First-principles data

With DFT (LDA), we obtain for zinc blende ZnS in F4̄3m, No. 216 a theoretical minimum direct band gap of 1.856 eV. In experiments on ZnS (F-43m), the band gap is 3.8 eV (cubic, single crystal).
Calculations on Zn₂CdHg₂Se₂Te₃ in P1, No. 1 (ordered P1 structure with 59% unlike-atom pairs) with r2SCAN0 (remark: doubtful: it includes the strain energy of another functional's geometry) yield a configurational energy relative to the ordered Cm structure containing 54% unlike pairs of 0.217 meV per atom.